| Compound | Case | Theory | Remark | Initial-state ΔBE(O 1s) vs. the O mean in the defect-free film [eV] | Initial-state O 1s core-level binding energy shift relative to the same atom in the defect-free structure [eV] |
|---|---|---|---|---|---|
| amorphous InGaZnO₄ cooled from the melt at 270 K/ps | O atom (bonded to 1 In, 1 Ga and 1 Zn; 3.83 Å from the defect) (the lower in shift of 2 such) at an O vacancy (charge +2; the missing O was bonded to 2 In and 1 Zn; nearest metals Zn at 2.0 Å, In at 2.5 Å, In at 2.6 Å, Zn at 2.8 Å and Zn at 3.0 Å) | DFT (r2SCAN) | not checked against measurements; a learned potential made the glass; includes a lasting rearrangement of the glass; without the cell's charged background, about 0.2 eV higher per unit of positive charge; with the core hole its sign may differ | -0.28 | 0.04 |